Crystal & Space group & Case & Method & Result \\
\hline
trigonal PbGe$_{7}$ & #156 & Vac$_\text{Pb}^{0}$ center, periodic cell with 32 atoms & PBE & DOS near E$_{F}$ (about ±0.4 eV) 0.262 states/eV per atom \\
PtAl2 & I4/mmm & Pd substituting for Pt, under +1% of biaxial strain in the (001) plane, 1 in 8 & PBEsol & DOS near E$_{F}$ (about ±0.4 eV) 0.402 states/eV per atom \\
Al2B2P3N & Pm & - & PBEsol & DOS near E$_{F}$ (about ±0.4 eV) 0.094 states/eV per atom; AlBN$_{2}$–AlBP$_{2}$ mixing energy (Pmc21 endmembers as reference) 134.9 meV atom⁻¹ \\
HfTi2NbN4 & P3m1 & neutral Hf-on-Ti antisite (site 2 of 2), 32-atom cell & PBE & DOS near E$_{F}$ (about ±0.4 eV) 0.385 states/eV per atom \\